Relaxed structures from a DFT study of these cases:
- an O vacancy with 2 N in place of 2 O beside it near the interface of Al2O3 on As-terminated In0.5Ga0.5As(001)
- an O vacancy near the interface of Al2O3 on As-terminated In0.5Ga0.5As(001)

They can include metastable forms and reference structures, such as a clean host or a free molecule. Learned potentials proposed many of the starting structures, and made any amorphous part.

A periodic cell (Al58As56Ga24H4In24N2O78, charge -1, net moment 1 μB), relaxed in r2SCAN:
246
Lattice="11.849 0 0 0 11.7451 0 -0.5169 -0.4714 31.2563" pbc="T T T"
As 0.936 0.739 0.232
As 7.951 2.094 0.226
As 4.134 4.71 0.195
As 8.116 7.728 0.263
As 10.633 4.816 0.401
H 5.24 5.733 0.406
As 0.654 6.484 0.486
As 3.471 9.346 0.628
As 9.599 9.691 0.641
In 11.798 2.748 1.572
In 5.794 8.709 1.554
Ga 2.651 11.456 1.607
Ga 8.52 0.002 1.73
In 5.724 2.934 1.667
Ga 2.617 5.703 1.893
Ga 9.003 5.922 1.866
In 11.691 8.592 1.882
As 4.117 1.29 3.009
As 10.082 1.368 3.112
As 7.384 4.398 3.117
As 4.185 7.173 3.179
As 7.26 10.161 3.207
As 1.423 4.101 3.3
As 1.397 10.113 3.304
As 10.14 7.267 3.518
Ga 8.689 2.809 4.58
In 5.663 11.646 4.643
Ga 2.855 2.701 4.673
In 5.713 5.7 4.695
Ga 2.812 8.617 4.676
In 11.588 11.597 4.669
In 11.724 5.625 4.783
Ga 8.655 8.731 4.77
As 1.433 1.264 6.125
As 7.333 1.334 6.087
As 4.138 10.122 6.141
As 4.179 4.172 6.167
As 10.032 4.198 6.16
As 1.467 7.157 6.173
As 7.295 7.199 6.165
As 10.049 10.151 6.208
In 11.686 2.743 7.6
Ga 2.805 5.665 7.607
Ga 8.683 5.716 7.607
In 11.678 8.625 7.626
Ga 2.771 11.55 7.625
Ga 8.681 11.625 7.609
In 5.774 2.739 7.658
In 5.727 8.67 7.652
As 4.159 1.255 9.101
As 10.08 1.29 9.071
As 1.424 4.226 9.07
As 7.347 4.251 9.104
As 4.15 7.132 9.071
As 10.058 7.16 9.088
As 1.427 10.087 9.105
As 7.348 10.144 9.09
Ga 2.792 2.752 10.53
Ga 8.738 2.768 10.528
Ga 2.789 8.571 10.546
In 5.72 5.694 10.59
In 11.639 5.657 10.554
Ga 8.707 8.664 10.56
In 5.77 11.566 10.618
In 11.672 11.568 10.561
As 1.409 1.333 12
As 7.394 1.346 12.029
As 4.154 4.17 12.047
As 10.091 4.153 12.049
As 1.394 7.113 12.001
As 7.325 7.184 12.014
As 4.204 9.993 11.997
As 10.092 10.114 12.042
Ga 2.824 11.537 13.313
Ga 8.674 5.655 13.409
Ga 8.781 -0.086 13.509
Ga 2.71 5.6 13.469
In -0.164 8.603 13.498
In -0.16 2.728 13.615
In 5.819 2.775 13.57
In 5.78 8.596 13.621
As 4.19 1.163 14.809
As 1.45 10.194 14.803
As 4.042 7.038 14.92
As 10.01 7.077 14.852
As 7.445 10.208 14.935
As 1.428 4.181 15.115
As 7.343 4.352 15.055
As 10.135 1.284 15.165
Ga 2.887 8.794 16.241
Ga 8.819 8.679 16.331
Ga 2.806 2.447 16.401
In 5.672 11.483 16.449
Ga 8.716 2.885 16.513
In 11.573 5.717 16.456
In 5.526 5.622 16.579
In -0.067 11.447 16.618
As 0.795 7.91 17.47
As 6.649 7.816 17.559
H 8.434 0.327 17.831
As 2.145 0.513 17.78
As 4.538 3.47 17.77
As 4.673 9.483 17.845
As 7.321 1.36 17.856
As 10.682 9.392 17.916
As 10.011 4.505 18.192
H 1.13 7.617 18.918
Al 2.994 3.988 19.444
O 9.703 -0.232 19.724
O 1.397 4.704 19.745
O 0.026 1.986 19.918
Al -0.163 3.77 19.867
Al 8.683 5.813 19.919
Al 6.949 8.061 19.964
O 6.973 9.826 20.026
Al 1.584 1.073 20.057
O 4.572 0.4 20.276
Al 7.487 1.842 20.326
O 8.756 7.616 20.321
Al 10.451 1.079 20.502
O 9.191 2.348 20.513
Al 8.383 10.779 20.504
O 2.74 2.511 20.607
O 3.801 5.167 20.569
O 6.055 2.858 20.697
Al 5.69 10.925 20.698
Al 4.484 2.003 20.751
Al 5.457 5.782 20.923
Al 2.139 5.887 21.05
O 7.188 0.247 21.054
N 5.642 7.539 21.097
O 1.146 -0.089 21.264
O 2.657 7.562 21.425
N 8.685 5.046 21.509
O 11.207 3.839 21.61
O 0.393 6.441 21.578
Al 9.829 8.299 21.648
O -0.315 8.942 21.82
O 9.106 9.925 21.875
Al 9.302 3.43 21.969
Al 4.252 8.314 21.976
O 4.763 10.101 22.025
O 10.531 0.751 22.278
Al 1.089 7.91 22.371
Al 0.627 10.453 22.363
O 4.389 2.664 22.504
Al 6.162 3.367 22.454
O 1.971 4.802 22.509
O 6.143 5.133 22.474
O 7.757 2.531 22.563
Al 0.164 5.049 22.61
Al 2.706 3.247 22.773
Al 7.9 5.97 22.852
O 9.27 7.267 22.989
O 1.896 9.457 23.049
Al 9.723 10.878 23.229
Al 11.389 1.923 23.308
O 1.247 2.434 23.322
Al 4.783 11.005 23.593
O 10.045 3.032 23.653
O 4.089 7.775 23.721
O 5.882 0.766 23.758
O 11.395 10.745 23.829
O 8.467 0.062 24.015
Al 7.466 1.518 23.988
O 3.522 0.549 24.125
O 1.225 7.329 24.073
O 6.135 3.161 24.313
O 11.431 5.202 24.306
O 7.077 7.093 24.257
Al 4.632 1.969 24.426
O 8.296 4.917 24.372
O 6.125 10.039 24.388
Al 2.578 8.606 24.536
O 3.221 3.333 24.621
Al 8.785 7.757 24.623
O 9.043 9.485 24.553
Al 5.381 7.225 24.77
Al 9.92 4.34 24.859
O 3.755 10.008 24.861
O -0.082 1.453 25.008
Al 7.703 10.494 24.972
Al 6.665 4.692 25.057
Al 1.503 2.414 25.208
O 5.091 5.518 25.262
Al 0.805 6.119 25.304
Al -0.147 -0.244 25.384
Al 3.006 -0.263 25.671
O 7.905 1.702 25.79
Al 3.594 4.651 25.801
O 2.461 5.929 25.939
O 1.337 10.788 25.943
O 9.557 7.015 25.966
Al 5.306 9.88 25.998
O 0.974 3.709 26.243
O 2.441 1.336 26.287
O 4.934 2 26.259
O 5.312 8.122 26.318
O 2.217 8.471 26.303
O 9.858 3.502 26.42
O 10.313 0.06 26.483
Al 9.544 1.704 26.557
O 7.097 10.296 26.612
Al 6.559 2.38 26.724
O 6.807 4.143 26.719
O 0.294 6.728 26.908
O 4.398 11.144 26.889
Al 10.589 7.575 27.236
O 11.143 9.272 27.277
Al 1.131 9.584 27.33
O 3.506 3.884 27.447
Al 3.503 2.065 27.524
Al 2.148 7.017 27.455
Al 1.101 3.678 27.977
Al 5.208 7.647 28.042
Al 10.622 10.851 27.988
O 3.832 6.557 28.245
O 9.383 1.965 28.338
Al 9.69 3.743 28.258
Al 6.755 4.876 28.317
Al 7.68 10.055 28.271
O 6.899 2.068 28.4
O 6.59 6.61 28.421
O 8.385 8.502 28.407
O 0.462 11.155 28.386
O 1.848 2.156 28.626
Al 4.749 11.256 28.648
O 11.346 4.133 28.674
O 8.462 4.938 28.742
O 1.684 5.312 28.704
O 1.778 8.476 28.651
O 9.048 11.147 28.727
O 10.337 6.787 28.833
O 4.71 9.186 28.787
O 4.45 1.374 28.899
Al 3.616 4.919 28.963
O 6.541 11.219 29.019
Al 8.433 6.88 29.084
Al 8.008 0.854 29.174
O 5.425 4.135 29.205
O 2.98 11.067 29.204
Al 1.552 0.483 29.35
Al -0.081 5.762 29.321
Al 3.064 9.299 29.578
Al 5.675 2.391 29.676
H 9.509 9.415 30.468

A periodic cell (Al58As56Ga24H4In24N2O78), relaxed in r2SCAN:
246
Lattice="11.849 0 0 0 11.7451 0 -0.5169 -0.4714 31.2563" pbc="T T T"
As 7.964 2.059 0.093
As 0.863 0.657 0.236
As 4.17 4.737 0.24
As 8.117 7.806 0.228
H 5.273 5.77 0.418
As 10.631 4.863 0.464
As 0.663 6.521 0.572
As 9.62 9.749 0.597
As 3.429 9.345 0.712
In 11.791 2.74 1.549
In 5.776 2.91 1.615
In 5.785 8.752 1.568
Ga 2.626 11.477 1.641
Ga 8.528 0.032 1.704
Ga 2.635 5.727 1.933
Ga 8.988 5.975 1.881
In 11.687 8.652 1.9
As 4.119 1.321 2.996
As 10.072 1.395 3.109
As 7.384 4.411 3.1
As 4.196 7.201 3.21
As 7.272 10.194 3.201
As 1.421 4.098 3.292
As 1.387 10.146 3.351
As 10.123 7.326 3.525
Ga 8.691 2.842 4.58
In 5.656 11.669 4.629
Ga 2.857 2.723 4.676
In 5.72 5.703 4.697
Ga 2.812 8.642 4.702
In 11.569 11.635 4.69
In 11.717 5.648 4.752
Ga 8.643 8.767 4.791
As 1.429 1.297 6.139
As 7.326 1.361 6.079
As 4.176 4.194 6.176
As 10.035 4.233 6.16
As 1.456 7.17 6.171
As 7.29 7.216 6.176
As 4.143 10.156 6.158
As 10.037 10.185 6.228
Ga 8.669 -0.081 7.615
In 11.685 2.784 7.61
Ga 2.801 5.692 7.609
Ga 8.688 5.744 7.615
In 11.677 8.65 7.62
Ga 2.77 11.586 7.636
In 5.776 2.763 7.655
In 5.726 8.693 7.661
As 4.158 1.3 9.116
As 10.068 1.33 9.081
As 1.428 4.26 9.089
As 7.348 4.269 9.112
As 4.14 7.161 9.083
As 10.062 7.194 9.097
As 1.423 10.112 9.109
As 7.345 10.18 9.1
In 11.665 -0.143 10.548
In 5.763 -0.142 10.62
Ga 2.801 2.799 10.552
Ga 8.729 2.795 10.552
In 5.718 5.712 10.581
In 11.653 5.702 10.561
Ga 2.782 8.605 10.556
Ga 8.713 8.703 10.556
As 1.416 1.349 11.994
As 10.103 4.195 12.048
As 1.392 7.162 12.039
As 7.321 7.221 11.992
As 4.192 10.037 12.007
As 7.374 1.366 12.066
As 4.154 4.229 12.091
As 10.105 10.145 12.053
Ga 2.807 -0.183 13.334
Ga 8.686 5.714 13.374
Ga 8.775 -0.083 13.511
Ga 2.721 5.679 13.519
In -0.15 8.664 13.541
In -0.124 2.773 13.581
In 5.794 2.801 13.607
In 5.775 8.625 13.59
As 4.133 1.186 14.855
As 9.991 7.142 14.861
As 1.478 10.232 14.897
As 7.342 4.445 15
As 4.037 7.175 14.997
As 7.454 10.164 14.952
As 10.165 1.305 15.103
As 1.452 4.209 15.116
Ga 8.769 2.962 16.342
In -0.249 5.771 16.377
Ga 8.799 8.665 16.425
Ga 2.847 8.836 16.439
In 5.65 11.435 16.371
Ga 2.819 2.516 16.488
In 5.521 5.692 16.555
In -0.121 11.466 16.628
H 8.413 0.366 17.63
As 7.309 1.414 17.565
As 0.768 7.907 17.582
As 4.614 3.559 17.712
As 6.678 7.753 17.782
As 1.992 0.61 17.919
As 10.063 4.457 18.037
As 10.673 9.418 17.972
As 4.809 9.576 18.083
H 1.095 7.597 19.026
Al 3.27 4.126 19.545
O 9.65 -0.187 19.608
Al -0.06 4.002 19.721
Al 7.356 1.726 19.942
O 1.575 4.722 19.877
Al 1.58 1.322 20.174
O -0.037 2.239 20.231
Al 9.311 5.494 20.24
Al 7.23 7.74 20.192
O 7.093 9.501 20.199
Al 10.302 1.21 20.317
O 8.98 2.366 20.391
O 2.962 2.504 20.439
O 9.068 7.305 20.441
Al 8.391 10.662 20.358
O 7.064 0.115 20.612
O 4.014 5.323 20.614
Al 5.619 10.685 20.569
O 5.997 2.657 20.69
O 10.766 4.72 21.018
Al 4.447 1.928 21.191
Al 2.248 5.858 21.241
O 4.425 0.219 21.301
O 2.542 7.551 21.309
N 8.118 4.745 21.427
O 1.044 0.378 21.661
N 6.389 7.159 21.723
Al 9.886 8.252 21.793
O -0.245 8.832 21.819
O 9.184 9.923 21.813
Al 9.178 3.292 21.973
Al 6.696 3.655 21.976
O 10.401 0.834 22.072
O 5.069 9.876 22.053
O 0.681 6.102 22.164
Al 4.71 6.051 22.194
Al 0.595 10.468 22.307
Al 1.228 7.864 22.423
O 1.167 3.309 22.63
Al 0.021 1.847 22.69
O 7.79 2.393 22.695
Al -0.17 4.67 22.738
Al 7.634 6.05 22.719
O 4.285 2.649 22.784
O 3.124 5.277 22.82
Al 5.708 8.481 22.811
Al 9.728 11.191 22.92
O 10.603 3.179 22.985
O 6.011 4.906 23.017
O 9.126 7.177 23.045
O 1.922 9.632 22.991
Al 2.842 3.622 23.085
Al 4.409 11.218 23.103
O 4.562 7.355 23.577
O 11.267 10.78 23.668
O 8.371 -0.168 23.916
O 5.778 0.477 23.889
O 3.352 0.61 24.138
Al 7.342 1.359 24.068
O 1.144 7.681 24.234
O 6.366 9.335 24.233
O 8.416 4.737 24.253
O 0.499 1.388 24.389
Al 4.649 1.88 24.471
O 11.407 5.239 24.481
O 6.235 2.838 24.641
O 3.86 9.993 24.646
O 7.039 6.697 24.655
Al 2.198 9.074 24.72
O 2.923 3.284 24.848
Al 8.702 7.447 24.779
Al 7.8 10.164 24.84
Al 6.666 4.611 24.88
O 9.11 9.097 24.971
Al 0.011 -0.151 25.098
Al 5.322 6.951 25.091
Al 9.83 4.882 25.315
Al 0.724 6.346 25.301
Al 1.533 2.302 25.509
O 4.961 5.282 25.474
O 1.4 10.615 25.629
Al 3.106 -0.292 25.677
O 7.991 1.543 25.796
Al 5.326 9.78 25.787
Al 3.429 4.601 25.981
O 2.278 5.873 26.022
O 9.585 6.561 26.033
O 10.642 0.359 26.303
O 4.794 1.955 26.342
O 5.202 8.091 26.407
O 7.014 10.277 26.406
O 2.383 1.117 26.512
Al 6.529 2.414 26.514
O 0.725 3.368 26.531
O 9.804 3.583 26.524
O 2.285 8.52 26.451
Al 9.543 1.8 26.584
O 6.911 4.174 26.646
O 4.414 10.956 26.834
O 0.203 6.883 26.923
O 11.121 9.314 27.207
Al 10.418 7.64 27.323
Al 1.101 9.525 27.424
O 3.323 3.804 27.59
Al 2.04 6.972 27.56
Al 3.469 1.971 27.674
Al 10.706 10.968 27.746
Al 7.76 9.955 27.987
Al 5.122 7.625 28.13
O 8.564 8.364 28.067
O 6.882 1.984 28.215
Al 1.055 3.6 28.197
Al 6.736 4.873 28.234
O 3.774 6.496 28.287
O 0.539 11.141 28.26
O 9.395 1.928 28.372
Al 9.656 3.717 28.384
O 6.557 6.622 28.44
O 9.071 11.128 28.358
Al 4.775 11.093 28.609
O 1.873 2.097 28.827
O 8.414 4.932 28.796
O 1.583 5.337 28.766
O 1.69 8.422 28.768
O 4.496 1.228 28.943
O 11.296 4.087 28.87
O 10.314 6.765 28.906
O 4.659 9.133 28.91
O 6.619 11.044 28.874
Al 7.967 0.754 28.99
Al 3.61 4.874 29.046
O 5.422 4.07 29.124
Al 8.415 6.843 29.092
O 2.969 10.997 29.199
Al 1.559 0.402 29.396
Al -0.141 5.747 29.444
Al 5.75 2.318 29.551
Al 3.001 9.26 29.663
H 9.521 9.507 30.42

A periodic cell (Al58As56Ga24H4In24N2O78), relaxed in r2SCAN:
246
Lattice="11.849 0 0 0 11.7451 0 -0.5169 -0.4714 31.2563" pbc="T T T"
As 0.936 0.732 0.233
As 7.953 2.093 0.235
As 4.134 4.703 0.194
As 8.121 7.73 0.264
As 10.639 4.812 0.4
H 5.24 5.726 0.406
As 0.658 6.483 0.499
As 3.476 9.34 0.625
As 9.607 9.691 0.644
In 11.802 2.743 1.572
In 5.798 8.708 1.554
Ga 2.655 11.448 1.606
Ga 8.526 -0.002 1.736
In 5.726 2.926 1.675
Ga 2.623 5.694 1.899
Ga 9.007 5.917 1.864
In 11.692 8.589 1.893
As 4.12 1.279 3.012
As 10.089 1.362 3.115
As 7.39 4.392 3.118
As 4.192 7.167 3.179
As 7.267 10.152 3.211
As 1.428 4.091 3.302
As 1.405 10.106 3.307
As 10.142 7.257 3.521
Ga 8.695 2.801 4.58
In 5.668 11.636 4.643
Ga 2.86 2.69 4.675
In 5.719 5.691 4.694
Ga 2.819 8.607 4.676
In 11.594 11.588 4.67
In 11.729 5.615 4.782
Ga 8.66 8.72 4.773
As 1.44 1.251 6.129
As 7.34 1.322 6.088
As 4.146 10.11 6.145
As 4.186 4.16 6.168
As 10.04 4.187 6.162
As 1.475 7.144 6.174
As 7.303 7.184 6.17
As 10.057 10.139 6.21
In 11.692 2.73 7.598
Ga 2.813 5.651 7.605
Ga 8.691 5.701 7.607
In 11.686 8.612 7.622
In 5.734 8.655 7.65
Ga 2.778 11.535 7.625
Ga 8.688 11.612 7.607
In 5.78 2.725 7.654
As 4.167 1.239 9.103
As 10.088 1.274 9.073
As 1.432 4.209 9.071
As 7.356 4.229 9.107
As 4.158 7.116 9.074
As 10.068 7.146 9.089
As 1.436 10.069 9.11
As 7.358 10.127 9.09
Ga 2.797 2.733 10.526
Ga 8.745 2.746 10.528
In 11.651 5.642 10.548
Ga 2.799 8.554 10.547
In 5.73 5.673 10.581
Ga 8.717 8.649 10.553
In 5.775 11.544 10.611
In -0.169 11.553 10.556
As 1.42 1.31 12.004
As 7.401 1.314 12.033
As 10.101 4.136 12.047
As 4.161 4.151 12.045
As 1.406 7.092 12.007
As 7.333 7.167 12.008
As 4.212 9.976 12.006
As 10.105 10.094 12.045
Ga 2.83 11.515 13.319
Ga 8.689 5.646 13.391
Ga 8.783 -0.123 13.506
Ga 2.723 5.579 13.467
In -0.145 8.591 13.494
In -0.149 2.712 13.601
In 5.812 2.739 13.552
In 5.791 8.571 13.614
As 4.199 1.132 14.827
As 10.027 7.059 14.847
As 1.467 10.171 14.824
As 4.049 7.023 14.931
As 7.33 4.345 15.024
As 7.457 10.165 14.955
As 1.448 4.149 15.114
As 10.147 1.257 15.153
Ga 8.856 8.651 16.339
Ga 2.902 8.77 16.269
Ga 2.81 2.416 16.408
Ga 8.659 2.827 16.421
In -0.227 5.722 16.426
In 5.668 11.422 16.453
In 5.516 5.582 16.565
In -0.063 11.431 16.621
As 0.807 7.904 17.493
As 6.691 7.737 17.599
H 8.431 0.33 17.838
As 2.128 0.508 17.807
As 7.306 1.348 17.836
As 4.529 3.455 17.799
As 4.699 9.426 17.897
As 10.693 9.381 17.937
As 10.03 4.532 18.159
H 1.131 7.585 18.94
Al 2.949 3.985 19.429
O 9.712 -0.19 19.727
O 1.37 4.735 19.729
Al -0.19 3.811 19.857
Al 9.03 5.897 19.938
O 0.009 2.036 19.96
Al 6.986 8.092 19.983
Al 1.559 1.101 20.069
O 6.991 9.842 20.053
O 4.572 0.427 20.271
Al 7.47 1.876 20.278
O 8.819 7.656 20.318
Al 10.429 1.128 20.521
O 9.164 2.393 20.511
Al 8.395 10.82 20.507
O 2.712 2.529 20.594
O 3.745 5.166 20.58
Al 4.466 2.036 20.726
O 6.048 2.89 20.697
Al 5.699 10.963 20.689
O 7.19 0.287 21.03
Al 2.083 5.908 21.031
N 5.683 7.513 21.108
Al 5.246 5.819 21.167
O 1.138 -0.05 21.288
N 8.51 5.087 21.414
O 2.68 7.563 21.421
O 11.114 3.981 21.564
O 0.378 6.491 21.576
Al 9.859 8.359 21.677
O -0.295 8.983 21.84
O 9.116 9.966 21.879
Al 9.246 3.498 21.951
Al 4.266 8.357 21.973
O 4.785 10.116 22.013
O 10.5 0.789 22.295
Al 1.109 7.943 22.377
Al 0.648 10.487 22.388
O 4.359 2.686 22.486
Al 6.137 3.344 22.467
O 1.935 4.816 22.49
O 6.069 5.117 22.54
O 7.753 2.571 22.59
Al 0.14 5.093 22.618
Al 2.677 3.264 22.788
Al 7.859 6.023 22.84
O 9.287 7.269 22.969
O 1.925 9.477 23.043
Al 9.731 10.925 23.234
Al 11.349 1.942 23.347
O 1.205 2.464 23.331
O 10.043 3.107 23.626
Al 4.787 11.024 23.593
O 5.87 0.791 23.728
O 4.112 7.786 23.704
O 11.404 10.791 23.835
O 8.461 0.082 24.022
Al 7.454 1.533 23.999
O 3.515 0.558 24.121
O 1.242 7.346 24.066
O 7.079 7.151 24.21
O 6.111 3.158 24.321
O 8.27 4.947 24.342
O 11.418 5.248 24.309
Al 4.615 1.976 24.437
O 6.132 10.071 24.39
Al 2.591 8.619 24.545
O 9.057 9.5 24.537
O 3.209 3.355 24.616
Al 8.8 7.773 24.611
Al 5.394 7.246 24.778
Al 9.904 4.388 24.869
O 3.764 10.019 24.856
O -0.119 1.486 25.04
Al 7.715 10.504 24.979
Al 6.655 4.675 25.062
Al 1.48 2.44 25.222
O 5.102 5.537 25.264
Al 0.809 6.141 25.307
Al -0.152 -0.222 25.408
Al 3.004 -0.251 25.674
O 7.892 1.714 25.795
Al 3.595 4.669 25.808
O 2.467 5.951 25.932
O 9.561 7.012 25.949
O 1.337 10.8 25.938
Al 5.314 9.9 26.004
O 0.964 3.744 26.243
O 2.432 1.355 26.276
O 4.923 2.008 26.262
O 5.319 8.14 26.316
O 2.223 8.488 26.305
O 9.837 3.524 26.414
O 10.292 0.065 26.487
Al 9.535 1.719 26.562
O 7.105 10.302 26.613
Al 6.547 2.381 26.744
O 6.804 4.144 26.722
O 0.294 6.754 26.897
O 4.397 11.161 26.885
Al 10.581 7.585 27.235
O 11.136 9.284 27.27
Al 1.126 9.597 27.333
O 3.498 3.897 27.446
Al 3.487 2.077 27.532
Al 2.142 7.031 27.462
Al 1.095 3.699 27.98
Al 5.204 7.66 28.044
Al 10.613 10.857 27.995
O 3.828 6.568 28.242
O 9.377 1.979 28.337
Al 9.683 3.756 28.264
Al 6.75 4.888 28.32
Al 7.681 10.061 28.278
O 6.891 2.074 28.415
O 6.586 6.623 28.417
O 8.394 8.506 28.391
O 0.455 11.17 28.375
O 1.839 2.168 28.619
Al 4.743 11.267 28.65
O 11.34 4.144 28.673
O 8.457 4.952 28.743
O 1.677 5.332 28.702
O 1.771 8.489 28.651
O 9.043 11.154 28.738
O 10.338 6.793 28.831
O 4.703 9.199 28.779
O 4.443 1.385 28.9
Al 3.613 4.932 28.969
O 6.535 11.223 29.017
Al 8.432 6.891 29.091
Al 8.001 0.86 29.187
O 5.42 4.146 29.202
O 2.972 11.076 29.197
Al -0.091 5.768 29.342
Al 1.544 0.493 29.352
Al 3.059 9.31 29.579
Al 5.663 2.403 29.691
H 9.524 9.414 30.473

A periodic cell (Al58As56Ga24H4In24N2O78), relaxed in r2SCAN:
246
Lattice="11.849 0 0 0 11.7451 0 -0.5169 -0.4714 31.2563" pbc="T T T"
As 7.975 2.122 0.137
As 0.851 0.671 0.225
As 4.135 4.723 0.199
As 8.102 7.798 0.235
As 10.588 4.81 0.42
H 5.236 5.751 0.412
As 0.618 6.479 0.541
As 3.388 9.305 0.649
As 9.601 9.743 0.61
In 11.764 2.721 1.552
In 5.726 2.897 1.62
In 5.737 8.738 1.551
Ga 2.593 11.435 1.612
Ga 8.507 0.026 1.71
Ga 2.599 5.695 1.903
Ga 8.959 5.933 1.855
In 11.659 8.605 1.892
As 4.082 1.278 2.977
As 10.049 1.372 3.113
As 7.347 4.387 3.093
As 4.158 7.168 3.184
As 7.238 10.168 3.181
As 1.393 4.077 3.28
As 1.357 10.107 3.329
As 10.091 7.275 3.507
Ga 8.649 2.806 4.573
In 5.619 11.631 4.618
Ga 2.818 2.678 4.656
In 11.681 5.608 4.748
In 5.674 5.671 4.683
Ga 2.775 8.598 4.684
In 11.536 11.586 4.677
Ga 8.604 8.72 4.767
As 1.393 1.249 6.12
As 7.289 1.316 6.067
As 9.998 4.188 6.147
As 4.106 10.106 6.137
As 4.138 4.144 6.154
As 1.421 7.127 6.159
As 7.252 7.172 6.156
As 9.999 10.132 6.206
In 5.729 2.708 7.641
In 11.641 2.726 7.594
Ga 2.759 5.632 7.59
Ga 8.644 5.692 7.598
In 5.683 8.639 7.645
In 11.631 8.595 7.607
Ga 2.726 11.527 7.614
Ga 8.627 11.605 7.597
As 4.114 1.23 9.092
As 10.027 1.266 9.059
As 1.385 4.198 9.069
As 7.306 4.212 9.09
As 4.101 7.094 9.058
As 10.018 7.133 9.08
As 1.38 10.055 9.089
As 7.303 10.116 9.082
Ga 2.748 2.718 10.527
Ga 8.68 2.726 10.526
In 11.604 5.634 10.543
Ga 2.735 8.532 10.525
Ga 8.664 8.633 10.543
In 11.615 11.534 10.533
In 5.672 5.644 10.565
In 5.71 11.526 10.601
As 1.368 1.271 11.983
As 7.323 1.294 12.034
As 10.055 4.117 12.021
As 1.346 7.095 12.01
As 7.272 7.147 11.98
As 4.147 9.944 11.982
As 10.053 10.076 12.034
As 4.112 4.135 12.051
Ga 2.755 11.458 13.305
Ga 8.633 5.624 13.354
Ga 8.711 -0.157 13.487
Ga 2.68 5.585 13.461
In -0.197 8.596 13.518
In -0.193 2.685 13.568
In 5.736 2.705 13.585
In 5.722 8.54 13.59
As 4.089 1.065 14.826
As 9.939 7.065 14.817
As 7.386 10.111 14.941
As 1.425 10.155 14.888
As 7.294 4.333 14.979
As 3.992 7.035 14.955
As 10.083 1.225 15.09
As 1.4 4.141 15.064
In 11.536 5.685 16.336
Ga 2.734 2.416 16.392
Ga 8.686 2.853 16.371
Ga 8.736 8.587 16.37
Ga 2.839 8.733 16.367
In 5.585 11.345 16.421
In 5.483 5.562 16.536
In -0.2 11.407 16.614
As 0.696 7.846 17.519
As 4.597 3.353 17.611
H 8.368 0.28 17.736
As 7.25 1.314 17.676
As 6.623 7.667 17.713
As 1.871 0.618 17.898
As 10.593 9.349 17.926
As 9.996 4.409 18.006
As 4.717 9.382 18.005
H 0.973 7.495 18.968
Al 3.14 4.016 19.295
O 9.694 -0.139 19.659
Al -0.101 4.039 19.665
O 1.551 4.745 19.725
Al 7.341 1.774 20.071
O 3.974 5.359 20.116
Al 7.092 7.814 20.127
Al 1.516 1.304 20.172
Al 9.339 5.653 20.176
O 7.058 9.592 20.17
O -0.062 2.296 20.333
O 4.523 0.275 20.392
Al 10.262 1.275 20.408
O 8.954 2.437 20.447
O 8.968 7.471 20.37
Al 8.428 10.709 20.4
O 2.863 2.556 20.472
Al 5.698 10.781 20.611
O 7.179 0.165 20.843
O 6.011 2.702 20.83
Al 4.435 1.865 20.904
O 10.887 5.003 20.892
Al 2.39 5.88 21.032
N 8.174 4.968 21.338
O 2.848 7.612 21.379
N 5.96 7.188 21.518
O 1.064 0.33 21.636
Al 4.977 5.604 21.558
Al 9.862 8.303 21.744
O -0.208 8.805 21.814
O 9.215 9.969 21.841
Al 8.987 3.479 21.957
O 0.918 6.129 22.037
O 4.873 9.992 22.032
Al 4.426 8.251 22.087
O 10.404 0.866 22.157
O 3.395 5.142 22.418
Al 1.264 7.856 22.412
Al 0.683 10.461 22.364
Al 6.201 3.142 22.592
O 1.159 3.389 22.642
Al -0.162 4.789 22.604
Al 7.512 6.121 22.575
Al -0.056 1.976 22.669
O 4.356 2.536 22.651
O 7.83 2.408 22.789
O 10.55 3.34 22.811
O 6.035 4.89 22.839
Al 2.889 3.575 22.901
O 9.04 7.244 22.953
O 2.001 9.524 22.978
Al 9.79 11.183 22.978
Al 4.823 10.925 23.602
O 11.34 10.769 23.707
O 5.907 0.666 23.806
O 4.059 7.773 23.798
O 8.503 -0.147 24.066
Al 7.51 1.327 24.119
O 3.527 0.506 24.188
O 1.192 7.577 24.175
O 8.356 4.832 24.296
O 0.485 1.458 24.357
O 11.364 5.318 24.377
O 6.917 6.82 24.431
O 6.149 9.901 24.369
Al 4.638 1.869 24.496
O 6.124 3.03 24.482
Al 2.567 8.712 24.593
O 3.012 3.313 24.708
Al 8.639 7.446 24.68
Al 6.619 4.783 24.87
Al 5.23 7.151 24.929
O 8.992 9.088 24.927
O 3.808 10.004 24.89
Al 7.759 10.232 24.959
Al 0.018 -0.082 25.128
Al 9.812 4.946 25.285
O 4.925 5.446 25.324
Al 0.695 6.332 25.289
Al 1.562 2.392 25.427
Al 3.044 -0.295 25.736
O 7.972 1.69 25.815
O 1.347 10.744 25.802
Al 3.466 4.651 25.897
O 2.264 5.869 25.982
O 9.534 6.624 25.992
Al 5.342 9.86 26.019
O 10.621 0.429 26.322
O 4.871 2.013 26.321
O 2.438 1.246 26.439
O 0.776 3.478 26.448
O 5.272 8.119 26.4
O 2.285 8.482 26.367
O 9.816 3.655 26.516
Al 9.558 1.876 26.609
Al 6.543 2.511 26.575
O 6.817 4.275 26.622
O 7.073 10.272 26.585
O 0.176 6.899 26.894
O 4.424 11.1 26.936
O 11.095 9.365 27.178
Al 10.393 7.69 27.303
Al 1.094 9.575 27.288
O 3.385 3.859 27.515
Al 2.048 7.012 27.51
Al 3.505 2.031 27.649
Al 10.718 11.016 27.777
Al 1.072 3.646 28.135
Al 5.141 7.663 28.119
Al 6.729 4.949 28.239
O 3.786 6.543 28.248
O 8.602 8.416 28.152
Al 7.799 10.003 28.157
O 6.906 2.079 28.258
O 0.535 11.181 28.3
O 9.406 2.004 28.385
Al 9.673 3.786 28.403
O 9.102 11.199 28.45
O 6.575 6.686 28.458
O 1.615 5.376 28.719
O 1.702 8.498 28.674
Al 4.794 11.2 28.699
O 1.884 2.149 28.775
O 11.33 4.131 28.829
O 8.41 4.98 28.774
O 10.328 6.78 28.88
O 4.67 9.188 28.878
O 4.514 1.332 28.959
Al 3.609 4.922 29.003
O 6.636 11.129 28.99
Al 7.991 0.839 29.055
O 5.425 4.149 29.131
Al 8.437 6.878 29.122
O 2.999 11.078 29.262
Al 1.557 0.455 29.398
Al -0.106 5.791 29.398
Al 5.758 2.412 29.599
Al 2.993 9.313 29.611
H 9.52 9.493 30.436
